Simulation summary

| crystal | system | functional | remark | result |
|---|---|---|---|---|
| silyl-transfer reaction SnCl₂ + SiH₂Cl₂ → Sn(SiHCl₂)Cl + HCl in the gas phase | - | ωB97X-D3(BJ) | - | newly formed Sn–Si bond distance in product 1 2.58 Å; first-product Mayer bond order for the newly created Sn–Si bond 0.89; q_Sn (Hirshfeld, product 1) 0.34 e; r_H–Cl (new bond in product 2) 1.28 Å; Mayer bond index for the H-Cl bond formed in the second product 0.99 |
| elementary step NH₃* → NH₂* + H* over Ru(101̄5) in the presence of 1.8 adsorbed PhEt molecules per nm² | 1.69 nm² cell, PhEt: ethylbenzene | rev-vdW-DF2 | this method missed its lab check on clean surfaces' barriers | intrinsic activation energy of the surface step, from the adsorbed reactant 1.05 eV; reverse Ea relative to isolated adsorbed products 1.80 eV |